Calculated properties

## Pd2Mn (Pnma), +1.5% uniaxial strain along [001]
GGA-PBE results
net magnetization: 0.00 Bohr magnetons per atom

## alpha-lithium aluminate, +1% uniaxial strain along [0001]
GW (G0W0@PBE) results
computed lowest direct bandgap: 9.259 eV

## GaInCu2O4 (Pmma)
HSE results
computed band gap: 1.69 eV

## GaNiPtRe (F-43m)
GGA-PBE results
remark: not the ground state
N(E) within ~0.2 eV of E_F: 1.126 states/eV per atom
mean carrier speed at the Fermi energy: 2.437 10⁵ m/s
spin polarisation near the Fermi level: 19.68 %
largest local spin magnetic moment μ_spin: 0.761 μ_B

## ZrTiSi4 (Amm2), at 12 GPa
CHGNet 0.3.0 (machine-learned potential) results
V/N: 14.3 Å^3/atom

## titanium dioxide (P42/nmc)
revPBE results
computed lowest direct bandgap: 2.658 eV
measured: TiO2 (anatase, I41/amd): smallest direct gap 3.5 eV

## SnGe (R3m), +1% biaxial strain in the (0001) plane
GGA-PBE results
N(E) within ~0.2 eV of E_F: 0.148 states/eV per atom

## B5N2P3 (Imm2), +3% biaxial strain in the (010) plane
GGA-PBE results
distance from B to its farthest first-shell neighbor: 1.960 Å
relative change in the (010) interplanar spacing: -0.725 %

## TiZrPb2O4S2 (I4mm)
LDA results
remark: without LO-TO splitting
highest optical phonon frequency at Γ: 734 1/cm

## Sn3Ge3Si2 (P3m1)
PET-OMAD-S (machine-learned potential) results
enthalpy of formation: 0.08 eV/atom

## Sc2YLaO6 (P3m1)
SevenNet-l3i5 (machine-learned potential) results
enthalpy of formation: -3.38 eV/atom

## GaBaNaF6 (P312)
GGA-PBE results
enthalpy of formation: -3.12 eV/atom